SnCu$_3$CdSiO$_8$ (R3m, No. 160), ε$_{biax}$ = -1% in the (0001) plane by PBEsol → strain normal to the (0001) plane 1.330 %